Computed values

PBEsol run on Ge(100)-(2×1) with 0.5 ML SH and 0.5 ML H (one of each on every dimer, SH all on one side of the row), band of the Ge-S stretch of SH bonded to Ge and Hf (one mode per cell) at the reacting site after the step S-H* + HfCl4 → S-HfCl3* + HCl, cell covering 1.3 square nanometres (remark: the product may have lower forms) finished: harmonic wavenumber = 306 cm-1
RPBE//rev-vdW-DF2 run on the reaction Si2H6* → SiH3SiH2* + H* on Si-terminated CoSi2(111) precovered with 3.4 (EtCp) per nm², 1.49 nm² cell (remark: the layer has a lower arrangement that the search missed; the barrier may be too high, as the path starts above the reactants' lowest state; a lower path may have been missed) finished: energy of the transition state relative to the gas-phase reactant = 3.24 eV
r2SCAN ΔSCF on r2SCAN+rVV10 geometries run on clean W(110), O atom (bonded to N, and to W of the surface) of intact adsorbed N2O, surface coverage 0.88 nm⁻² (remark: not checked against measurements; at best metastable, as a reacted form is lower) finished: core-level O 1s binding-energy shift (relative to O bonded to N in gaseous N2O, after adding the adsorbate-free surface's work function) = -6.27 eV, initial-state part of the O 1s shift (relative to O bonded to N in gaseous N2O, after adding the adsorbate-free surface's work function) = -1.10 eV, final-state (screening) part of the O 1s shift (relative to O bonded to N in gaseous N2O, after adding the adsorbate-free surface's work function) = -5.17 eV
ωB97M-V/SMD//B3LYP-D4 run on Si–N bond cleavage in SiF3-NHSi(CH3)3 (a cluster model of SiCN) by OH⁻ in aqueous solution, associative attack at 1 molar etchant, with 3 more water molecules included explicitly (remark: this method missed its lab check) finished: electronic energy of the reactant complex relative to the separated reactants = -42.7 kJ/mol, electronic energy of the first transition state relative to the separated reactants (Si-O forms and H transfer) = -32.9 kJ/mol, electronic energy of the first intermediate relative to the separated reactants (adduct) = -146.5 kJ/mol, electronic energy of the second transition state relative to the separated reactants (H transfer) = -85.8 kJ/mol, electronic energy of the second intermediate relative to the separated reactants (adduct) = -98.0 kJ/mol, electronic energy of the third transition state relative to the separated reactants (H transfer) = -92.5 kJ/mol
RPBE//r2SCAN+rVV10 run on α-cristobalite SiO2(101) with 4.9 single silanols per nm², reaction O-SiH3* + OH → O-SiH2* + H2O (hydrogen abstraction by a radical; following O-H* + SiH3(NiPr2) → O-SiH3* + HNiPr2; the grafted Si is bonded to one O of the surface), 1.63 nm² cell (remark: not checked against measurements) finished: reaction energy (from the separated reactants to the separated products) = -1.34 eV, reaction energy (from the separated reactants to the adsorbed products, before desorption) = -1.62 eV, desorption energy of the gaseous product = 0.27 eV
RPBE on rescaled r2SCAN geometries run on Cu2Al3 [P-3m1], free-standing [10-10] nanowire (d = 0.48 nm), 9-atom Al5Cu4 repeat unit, axial transport at 300 K (remark: not checked against measurements; partly reconstructed from the ideal cut) finished: ballistic conductance = 2.00 G₀, ballistic conductance per cross-sectional area = 0.810 ×10¹⁵ S/m², ratio to the bulk's ballistic conductance per area = 1.31, ratio to the bulk's conductivity (at the same constant relaxation time) = 1.05
DD-PBE0 on HSE06 geometries run on m-HfO2, complex of hafnium-site lutetium and hafnium-site zirconium, charge +1, spin 1, about C1 symmetry, nucleus: Hf with 7 O at 2.04 to 2.20 Å, 2.11 Å from the atom with the most spin (remark: the isotropic part lacks core polarization) finished: isotropic ¹⁷⁷Hf hyperfine coupling a = -9.66 MHz, axial ¹⁷⁷Hf hyperfine coupling b (A∥ = a + 2b) = -0.35 MHz
TASK on r2SCAN+rVV10 geometries run on a shorted capacitor of wurtzite Al0.67Sc0.33N (0001) between Mo(110) electrodes, 8 cation planes thick, ordered alloy with zigzag chains of the rarer cation, bcc Mo strained to fit the film, abrupt single-domain model, with Hf in place of all the outermost cations at its top interface, at the top electrode (remark: the same calculation in r2SCAN+rVV10 missed its lab check; includes any change in the interface's bonding) finished: change in the electron barrier on polarization switching (pointing away from the electrode minus toward it) = -0.17 eV
rev-vdW-DF2 run on Co(CO)4* → Co(CO)3* + CO* over CoSi(100) terminated by Co and Si, CH3 precoverage 5.1 nm⁻², 1.17 nm² of surface per periodic cell (remark: this method missed its lab check on clean surfaces' barriers; a pose with a barely broken bond is lower; an adsorbed state may be short-lived; it may split as it lands; the barrier may be too low, as DFT didn't follow the whole path; no saddle was found on the path) finished: energy of the proposed path's top above the adsorbed reactant = 0.04 eV
r²SCAN run on amorphous oxide with a metal composition of In:Ga:Zn = 1:3:6, Ga atom (with a share of the trapped electrons; neighbours O at 1.92, 1.93 and 1.94 Å; nearest metal Zn at 2.41 Å; 3.89 Å from the defect) at an O vacancy holding one H (charge -1; as H on metal; the missing O was bonded to 1 Ga and 3 Zn; nearest metals Ga at 1.8 Å, Zn at 2.0 Å, Zn at 2.0 Å, Zn at 2.6 Å and In at 3.3 Å) (remark: not checked against measurements; a learned potential made the glass; it may ionize in a larger cell; metals trap two of the electrons, and in HSE06 such forms are almost never as stable as charge +1; without the cell's charged background, about 0.2 eV higher per unit of positive charge; with the core hole its sign may differ) finished: initial-state Ga 1s binding-energy shift (relative to its element's mean in the defect-free film) = -0.29 eV, initial-state Ga 1s binding-energy shift (relative to the same atom without the defect) = -0.33 eV
r2SCAN on PBEsol geometries run on Al [Fm-3m], randomly placed S atoms on Al sites, 2.9 per 100 lattice sites (remark: many defects may have changed form on relaxing) finished: rough share of the projected density of states at the Fermi level (on Al) = 95 %, rough share of the projected density of states at the Fermi level (on S) = 5 %
RPBE on r2SCAN+rVV10 geometries run on one Zn atom on free-standing monolayer 1H-MoTe2 with one Mo vacancy (remark: the same calculation in r2SCAN+rVV10 missed its lab check) finished: binding energy (at its deepest site, against the free atom, positive if bound) = 1.23 eV, energy relative to the free atom (at the transition state for passing through) = 0.10 eV, energy relative to an adatom on the pristine sheet (at its deepest site) = -1.36 eV, energy relative to an adatom on the pristine sheet (at the transition state for passing through) = -0.03 eV
RPBE run on C at the Ir(111)/TiN(001) coincidence interface, one solute per 1.02 nm² of interface, lattice-matched at 16:11 surface cells with a 4.3° twist, mismatch strain of 3.6% and 0.3% taken up by TiN (remark: the same calculation in r2SCAN missed its lab check; an idealized interface, with no sites tried inside the TiN) finished: Rice-Wang change in the work of separation per solute atom (negative if embrittling) (solute on the Ir fracture surface) = 0.04 eV
r2SCAN+rVV10//rev-vdW-DF2 run on reaction Ni(iPr-dad)2(g) + 6 N2H4(g) → Ni(s) + 16 HCN(g) + 20 H2(g), iPr-dad: 1,4-diisopropyl-1,4-diazabutadiene (remark: this method missed its lab check, putting depositions too far uphill) finished: electronic reaction energy = 27.19 eV, reaction free energy with each gas at 1 bar (200 °C) = 2.05 eV, reaction free energy with each gas at 1 bar (300 °C) = -2.04 eV, reaction free energy with each gas at 1 bar (400 °C) = -6.19 eV
r²SCAN run on Ga-Zn-O in the amorphous phase (Ga:Zn at. ratio 1:5), interstitial H (charge -1) (remark: not checked against measurements; a learned potential made the glass; with the core hole its sign may differ; some sites include a lasting rearrangement of the glass; most sites probably have a lower form) finished: scatter (1σ) of the initial-state O 1s binding-energy shift (among 27 sites, each averaged over the O within 4 Å of the defect, relative to the same atoms without it) = 0.09 eV
RPBE + harmonic transition-state theory on rescaled r2SCAN geometries and vibrations run on TaN [P-6m2], diffusion of interstitial sulfur, ground state S_N with the N atom pushed out, slow axis [001] (remark: not checked against measurements; the small cell strains the interstitial, raising its energy; the small cell strains the saddle, raising its energy; a lower path may have been missed; most of the impurity would be trapped at vacancies, so a measured diffusivity would be lower) finished: log10 of the diffusivity in m²/s (100 °C) = -84.0, log10 of the diffusivity in m²/s (400 °C) = -49.7, log10 of the diffusivity in m²/s (800 °C) = -33.8, activation energy of diffusion (Arrhenius slope at 400 °C) = 5.70 eV, log10 of the diffusion prefactor D0 in m²/s (400 °C) = -7.0